When RbHS2O7 in P21/c, no. 14 is calculated with r2SCAN, the O 2p orbital occupancy per atom is 4.8 and the centre of gravity of the occupied O 2p states with respect to the top of the valence band is -2.87 eV.

When Y3Cu2In4 in C2/m is calculated with r2SCAN, the Y 4d orbital occupancy per atom is 2.1, the occupied Y 4d band centre relative to EF is -2.15 eV, the Cu 3d orbital occupancy per atom is 9.7, the occupied Cu 3d band centre relative to EF is -3.08 eV, the In 5s orbital occupancy per atom is 1.1 and the occupied In 5s band centre relative to EF is -6.14 eV.

We ran r²SCAN+U on La3Al2MoO9 in P-3m1 and found that its La 5d orbital occupancy per atom is 1.1, its centre of gravity of the occupied La 5d states with respect to the top of the valence band is -4.61 eV, its La 4f orbital occupancy per atom is 0.2, its centre of gravity of the occupied La 4f states with respect to the top of the valence band is -3.49 eV, its Al 3p orbital occupancy per atom is 0.6 and its centre of gravity of the occupied Al 3p states with respect to the top of the valence band is -5.92 eV.

When CsRa2Nb3O10 in P4/mmm is calculated with r2SCAN, the Cs 5p orbital occupancy per atom is 5.9, the centre of gravity of the occupied Cs 5p states with respect to the top of the valence band is -6.76 eV, the Nb 4d orbital occupancy per atom is 2.6, the centre of gravity of the occupied Nb 4d states with respect to the top of the valence band is -3.49 eV, the O 2p orbital occupancy per atom is 5.0 and the centre of gravity of the occupied O 2p states with respect to the top of the valence band is -2.16 eV.

We ran r²SCAN+rVV10 on Ac6MnGe2S14 in P3 and found that its Mn 3d orbital occupancy per atom is 5.3, its centre of gravity of the occupied Mn 3d states with respect to the top of the valence band is -2.57 eV, its Ac 6d orbital occupancy per atom is 1.8, its Ac 5f orbital occupancy per atom is 0.5, its centre of gravity of the occupied Ac 5f states with respect to the top of the valence band is -2.57 eV and its Ge 4s orbital occupancy per atom is 1.2.

We ran r2SCAN on Hf2InAl in P4/mmm, no. 123 and found that its Al 3p orbital occupancy per atom is 2.2 and its occupied Al 3p band centre relative to EF is -2.98 eV.

When Ti3Ta2Nb3 in Immm, no. 71 is calculated with r2SCAN, the Ti 3d orbital occupancy per atom is 2.8, the occupied Ti 3d band centre relative to EF is -1.23 eV, the Ta 5d orbital occupancy per atom is 4.1, the occupied Ta 5d band centre relative to EF is -1.71 eV, the Nb 4d orbital occupancy per atom is 4.4 and the occupied Nb 4d band centre relative to EF is -1.59 eV.

We ran r2SCAN on Ba2HfIrO6 in Fm-3m, no. 225 and found that its O 2p orbital occupancy per atom is 5.0 and its occupied O 2p band centre relative to EF is -3.82 eV.

When C11H17FN8O3 in P-1, no. 2 is calculated with r²SCAN+rVV10, the N 2p orbital occupancy per atom is 3.7, the centre of gravity of the occupied N 2p states with respect to the top of the valence band is -5.21 eV, the F 2p orbital occupancy per atom is 5.2 and the centre of gravity of the occupied F 2p states with respect to the top of the valence band is -6.78 eV.

When Rb4ScSbCl12 in P4/mmm, no. 123 is calculated with r²SCAN+rVV10, the Cl 3p orbital occupancy per atom is 5.5 and the centre of gravity of the occupied Cl 3p states with respect to the top of the valence band is -1.81 eV.

We ran r2SCAN on NbVSi in Pnma and found that its Nb 4d orbital occupancy per atom is 4.4, its occupied Nb 4d band centre relative to EF is -2.57 eV, its V 3d orbital occupancy per atom is 4.0, its occupied V 3d band centre relative to EF is -1.85 eV, its Si 3p orbital occupancy per atom is 2.9 and its occupied Si 3p band centre relative to EF is -3.63 eV.

We ran r2SCAN on NaSn4(PO4)3 in R3c, no. 161 and found that its Sn 5s orbital occupancy per atom is 1.6, its centre of gravity of the occupied Sn 5s states with respect to the top of the valence band is -3.31 eV, its Sn 5p orbital occupancy per atom is 1.1, its centre of gravity of the occupied Sn 5p states with respect to the top of the valence band is -2.95 eV, its P 3p orbital occupancy per atom is 1.0 and its centre of gravity of the occupied P 3p states with respect to the top of the valence band is -5.64 eV.

When Bi2CrSe4Cl in C2/m, no. 12 is calculated with r²SCAN+rVV10, the Bi 6s orbital occupancy per atom is 1.9, the centre of gravity of the occupied Bi 6s states with respect to the top of the valence band is -10.35 eV, the Bi 6p orbital occupancy per atom is 2.2, the Cr 3d orbital occupancy per atom is 4.7, the centre of gravity of the occupied Cr 3d states with respect to the top of the valence band is -2.08 eV and the Se 4p orbital occupancy per atom is 4.5.

We ran r2SCAN on BaRuIn3 in Pm-3m, no. 221 and found that its Ba 5p orbital occupancy per atom is 5.9, its occupied Ba 5p band centre relative to EF is -14.41 eV, its Ru 4d orbital occupancy per atom is 7.6, its occupied Ru 4d band centre relative to EF is -2.39 eV, its In 5s orbital occupancy per atom is 1.3 and its occupied In 5s band centre relative to EF is -5.62 eV.

We ran r2SCAN on CuTaTe2 in P21/m, no. 11 and found that its Cu 3d orbital occupancy per atom is 9.8, its occupied Cu 3d band centre relative to EF is -3.17 eV, its Ta 5d orbital occupancy per atom is 4.1, its occupied Ta 5d band centre relative to EF is -2.45 eV, its Te 5s orbital occupancy per atom is 1.8 and its occupied Te 5s band centre relative to EF is -12.08 eV.

We ran r2SCAN on ZrCuAu in I4mm, no. 107 and found that its Zr 4d orbital occupancy per atom is 3.2, its occupied Zr 4d band centre relative to EF is -2.78 eV, its Cu 3d orbital occupancy per atom is 9.7, its occupied Cu 3d band centre relative to EF is -3.47 eV, its Au 5d orbital occupancy per atom is 9.5 and its occupied Au 5d band centre relative to EF is -5.73 eV.

We ran r²SCAN+rVV10 on C13H12ClN3O4 in C2/c, no. 15 and found that its C 2p orbital occupancy per atom is 2.7, its centre of gravity of the occupied C 2p states with respect to the top of the valence band is -5.44 eV, its H 1s orbital occupancy per atom is 0.6, its centre of gravity of the occupied H 1s states with respect to the top of the valence band is -6.91 eV, its O 2p orbital occupancy per atom is 4.6 and its centre of gravity of the occupied O 2p states with respect to the top of the valence band is -4.42 eV.

We ran r2SCAN on NbW2Mo3 in Imma, no. 74 and found that its Nb 4d orbital occupancy per atom is 4.2, its occupied Nb 4d band centre relative to EF is -2.47 eV, its W 5d orbital occupancy per atom is 4.9, its occupied W 5d band centre relative to EF is -2.89 eV, its Mo 4d orbital occupancy per atom is 5.2 and its occupied Mo 4d band centre relative to EF is -2.75 eV.

We ran r2SCAN on Hf3IrAl3Si2 in P-62m, no. 189 and found that its Si 3p orbital occupancy per atom is 3.0 and its occupied Si 3p band centre relative to EF is -4.12 eV.

When La2Mg6Ge3 in P-62m, no. 189 is calculated with r2SCAN, the Ge 4p orbital occupancy per atom is 3.9 and the occupied Ge 4p band centre relative to EF is -2.37 eV.

When La2RuAu in P4/mmm, no. 123 is calculated with r2SCAN, the La 5d orbital occupancy per atom is 2.2, the occupied La 5d band centre relative to EF is -2.44 eV, the La 4f orbital occupancy per atom is 0.2, the occupied La 4f band centre relative to EF is -1.87 eV, the Ru 4d orbital occupancy per atom is 7.4 and the occupied Ru 4d band centre relative to EF is -1.91 eV.

We ran r2SCAN on WMoGe4 in P4/mmm and found that its Ge 4p orbital occupancy per atom is 2.6 and its occupied Ge 4p band centre relative to EF is -4.58 eV.

We ran r²SCAN+rVV10 on In2Ta3Cl9 in C2/m, no. 12 and found that its In 5s orbital occupancy per atom is 1.9, its centre of gravity of the occupied In 5s states with respect to the top of the valence band is -3.37 eV, its In 5p orbital occupancy per atom is 0.7, its Ta 5d orbital occupancy per atom is 3.5, its centre of gravity of the occupied Ta 5d states with respect to the top of the valence band is -3.35 eV and its Cl 3p orbital occupancy per atom is 5.3.

When In3AlAs4 in P-43m, no. 215 is calculated with r²SCAN+rVV10, the As 4p orbital occupancy per atom is 3.8 and the centre of gravity of the occupied As 4p states with respect to the top of the valence band is -2.53 eV.